Simulation summary

## Ca-Sc-Al compound Ca3ScAl8 [R3m], (01-12) surface plane, half a layer of Ca termination above 2 Al and, on the other side, half a layer of Ca termination above 6 Al
r²SCAN results
average surface formation energy: 1.07 J/m²
mean surface stress (fxx + fyy)/2 (tension positive): 1.5 N/m

## Al2BiSb (aluminum bismuth antimonide) [I-42d], (101) surface plane, Bi termination above Al and, on the other side, Al termination above Bi
r2SCAN+rVV10 results
average surface formation energy: 0.93 J/m²
mean surface stress (fxx + fyy)/2 (tension positive): 1.8 N/m

## V5W3O20 (vanadium tungsten oxide) [P1], (100) surface plane, half a layer of O termination above V2W2 and, on the other side, half a layer of O termination above V3W
r2SCAN+U results
average surface formation energy: 0.37 J/m²
mean surface stress (fxx + fyy)/2 (tension positive): 2.3 N/m

## La-Pd-In compound LaPd4In2 [I4/mmm], (110) surface plane, Pd termination above 2 In and, on the other side, LaPd2 termination above Pd
r²SCAN results
average surface formation energy: 1.11 J/m²
mean surface stress (fxx + fyy)/2 (tension positive): 1.7 N/m

## ZnPdGaO4 (zinc palladium gallium oxide) [C2/m], (11-1) surface plane, 2 O termination above PdGa and, on the other side, Zn termination above PdGaO4
r²SCAN results
average surface formation energy: 0.92 J/m²
mean surface stress (fxx + fyy)/2 (tension positive): 2.6 N/m

## LaFe2Ge2 (lanthanum iron germanide) [I4/mmm], (001) surface plane, La termination above Ge and, on the other side, Ge termination above 2 Fe
r²SCAN results
average surface formation energy: 1.42 J/m²
mean surface stress (fxx + fyy)/2 (tension positive): 0.4 N/m

## CuRhSiS4 (110) [Imma], half a layer of Cu termination above 2 S
r²SCAN results
average surface formation energy: 0.72 J/m²
offset of occupied surface levels above the VB edge: 0.37 eV
unoccupied surface-state position below the conduction band edge: 0.14 eV
mean surface stress (fxx + fyy)/2 (tension positive): 0.6 N/m

## Ba5SrMg4 [P4/mmm], (001) surface, ending in Ba over Mg and, on the other side, ending in Sr over Ba
r²SCAN results
average surface formation energy: 0.31 J/m²
mean surface stress (fxx + fyy)/2 (tension positive): 0.2 N/m

## HfCr2 [Fd-3m], (110) surface, ending in half a plane of Cr over HfCr
r²SCAN results
average surface formation energy: 2.24 J/m²
mean surface stress (fxx + fyy)/2 (tension positive): 0.0 N/m

## LaPd2SbP (001) [P4/nmm], half a layer of Sb termination above La and, on the other side, half a layer of Sb termination above 2 Pd
r²SCAN results
average surface formation energy: 1.22 J/m²
mean surface stress (fxx + fyy)/2 (tension positive): 0.6 N/m

## antiperovskite Ca3AuN (100), Ca2N termination above CaAu and, on the other side, CaAu termination above Ca2N
r²SCAN results
average surface formation energy: 0.69 J/m²
mean surface stress (fxx + fyy)/2 (tension positive): 0.9 N/m

## Sr-Pt-Al compound SrPt2Al [R-3m], (0001) surface plane, Al termination above Sr and, on the other side, Sr termination above 3 Pt
r²SCAN results
average surface formation energy: 0.97 J/m²
mean surface stress (fxx + fyy)/2 (tension positive): 1.8 N/m

## Sr2GdO4 (strontium gadolinium oxide) [Pbam], (100) surface plane, Gd termination above Sr and, on the other side, Sr termination above O
r²SCAN results
average surface formation energy: 1.02 J/m²
mean surface stress (fxx + fyy)/2 (tension positive): -0.6 N/m

## D022 VNi3 [I4/mmm], (001) surface, ending in 2 Ni over VNi and, on the other side, ending in VNi over 2 Ni
r²SCAN results
average surface formation energy: 2.88 J/m²
mean surface stress (fxx + fyy)/2 (tension positive): 2.5 N/m

## Nb4Fe2N (niobium iron nitride) [Fd-3m], (100) surface plane, Nb termination above 2 Fe and, on the other side, 4 Nb termination above Nb
r²SCAN results
average surface formation energy: 2.91 J/m²
mean surface stress (fxx + fyy)/2 (tension positive): 2.5 N/m

## Fe3Co4Ge2 (iron cobalt germanide) [P-3m1], (0001) surface plane, Ge termination above Co and Fe and, on the other side, Co termination above Fe and Fe
r²SCAN results
average surface formation energy: 2.19 J/m²
mean surface stress (fxx + fyy)/2 (tension positive): 2.4 N/m